Calculated properties

Q: What does GGA-PBE give for neutral V_As (next to 2 Al, 1 Ga and 1 In) in monoclinic InGaAlAs3 (No. 8) (36-atom host supercell)?
A: The mean outward displacement of first-shell atoms from the defect site is -0.174 Å and the max. displacement of host atoms is 0.763 Å.

Task: estimate the GGA-PBEsol result for neutral V_Cd in rhombohedral CdHgZn2S4 (No. 160) (32-atom host supercell).
Answer: mean outward displacement of first-shell atoms from the defect site -0.179 Å and max. displacement of host atoms 0.215 Å

Task: estimate the r²SCAN result for neutral V_C in cubic titanium carbide (32-atom host supercell).
Answer: mean outward displacement of first-shell atoms from the defect site 0.084 Å and max. displacement of host atoms 0.084 Å

Task: estimate the GGA-PBEsol result for neutral V_Si (next to 1 Si and 3 Sn) in trigonal Si3Ge2Sn (No. 156) (24-atom host supercell).
Answer: mean outward displacement of first-shell atoms from the defect site -0.385 Å and max. displacement of host atoms 0.561 Å

Task: estimate the GGA-PBEsol result for neutral V_Mg (site 1 of 2) in trigonal MgZn2O3 (No. 156) (36-atom host supercell).
Answer: mean outward displacement of first-shell atoms from the defect site 0.225 Å and max. displacement of host atoms 0.252 Å

Task: estimate the r²SCAN result for a neutral Te-on-Zn antisite (site 2 of 2) in MgZnTe2 (R3m) (32-atom cell).
Answer: mean outward displacement of first-shell atoms from the defect site 0.283 Å and max. displacement of host atoms 0.371 Å

Q: What does PBE+D3(BJ) give for neutral Nb_Hf (site 1 of 3) in monoclinic Hf3NbS8 (No. 10) (24-atom host supercell)?
A: The mean outward displacement of first-shell atoms from the defect site is -0.035 Å and the max. displacement of host atoms is 0.040 Å.

Q: What does PBE+D3(BJ) give for a neutral Sb-on-Se antisite (6-fold site) in rhombohedral Sb2Se3 (R-3m) (35-atom cell)?
A: The mean outward displacement of first-shell atoms from the defect site is 0.024 Å and the max. displacement of host atoms is 0.133 Å.

Q: What does GGA-PBEsol give for neutral V_O (next to 3 Mg and 3 Zn) in rhombohedral ordered Mg0.6Zn0.4O (No. 166) (40-atom host supercell)?
A: The mean outward displacement of first-shell atoms from the defect site is -0.036 Å and the max. displacement of host atoms is 0.122 Å.

Task: estimate the PBE+D3(BJ) result for neutral V_Te (site 3 of 4) in trigonal WSTe (No. 156) (36-atom host supercell).
Answer: mean outward displacement of first-shell atoms from the defect site -0.076 Å and max. displacement of host atoms 0.098 Å

Q: What does GGA-PBEsol give for a neutral Ge vacancy in TiGeO4 (Cmmm) (24-atom cell)?
A: The mean outward displacement of first-shell atoms from the defect site is 0.201 Å and the max. displacement of host atoms is 0.494 Å.

Q: What does GGA-PBEsol give for neutral V_La in rhombohedral perovskite AlLaO3 (40-atom host supercell)?
A: The mean outward displacement of first-shell atoms from the defect site is 0.092 Å and the max. displacement of host atoms is 0.269 Å.